Simulation summary

Formula & Symmetry & Functional & V/N [A^3/atom] \\
\hline
Ca2Cu2Ga & C2/c & SevenNet-0 (machine-learned potential) & 20.9 \\
Ga8As5N3 & I4/mmm & PBEsol & 15.6 \\
Gd2CCl & R-3m & PBEsol & 19.2 \\
Cs2Rh2SeS3 & Cm & HSE06 & 22.9 \\
YCdGa & Cmcm & PBEsol & 21.6 \\
V3Cr6Mo3Ge4 & P1 & r2SCAN & 12.9 \\
Pb2CdSeTe2 & C2/m & PBEsol & 29.7 \\
MgCdZn2TeSe3 & Pm & HSE06 & 26.9 \\
Ti2NbCN2 & I4mm & r2SCAN & 10.2 \\
Sc6Zn2Cd3Si & Amm2 & r2SCAN & 20.0 \\
Cu3AgGe4P4S4 & R3m & PBEsol & 19.1 \\
Tl2PtCl5Br & I4mm & PBEsol & 26.0 \\
Y3Te2Se & I4/mmm & PBEsol & 26.5 \\
LaPtInGa2 & P4/nmm & r2SCAN & 21.6 \\
Ti5In & Amm2 & r²SCAN+D3(BJ) & 17.6 \\
Ba3Pd2Ag7 & R-3m & PBEsol & 22.2 \\